Simulation summary

rhombohedral Al2NP (space group R3m, no. 160), (11-20)-oriented surface, 10.3 Å film
functional: PBE+D3
ionisation energy: 4.87 eV

RbLaCl4 (space group R-3m)
functional: GGA-PBE
average volume per atom: 32.6 Å³/atom